Calculated properties

## MoIr3Al2 (space group P4/mmm), (110) surface, 12.2 Å film
MS-B86bl results
DOS near EF (about ±0.2 eV): 0.523 states/eV per atom

## SrMg4 intermetallic (space group I4/m, No. 87), (101) slab, 12.8 Å slab
HISS results
DOS near EF (about ±0.2 eV): 0.432 states/eV per atom

## NiAuSn6 intermetallic (space group R-3, No. 148), (10-10) slab, 5.5 Å slab
r2SCAN meta-GGA results
mean distance to the closest neighbouring atom: 2.661 angstrom
slab thickness d between the centres of the outermost atoms: 4.788 angstrom
minimum distance between any two atoms: 2.531 angstrom

## barium strontium oxide BaSr5O6 (space group C2/m, No. 12), (010) slab, 11.0 Å slab
r2SCAN meta-GGA results
electron affinity (EA): 1.0 eV